DFT results

- Ba2ScBiO6 in R-3, neutral Li interstitial, 30-atom cell: DFT-PBEsol largest shift of a host atom 0.411 Å
- Ag4SiSe4 in Cm, (010) surface, 4.4 Å film: HISS calculated band gap 0.24 eV